We ran r2SCAN on O3PaYb (Pnma, orthorhombic) (remark: the magnetic order is undecided) and found that its magnetization M is 0.20 μB/atom.
We ran r2SCAN on Al2O5Rh (C2/c, monoclinic) and found that its magnetization M is 0.00 μB/atom.
We ran r2SCAN on KLaSi (Pnma, orthorhombic) and found that its magnetization M is 0.00 μB/atom.
We ran r2SCAN on AsCaK8O24ReSrW4 (P1, triclinic) and found that its magnetization M is 0.00 μB/atom.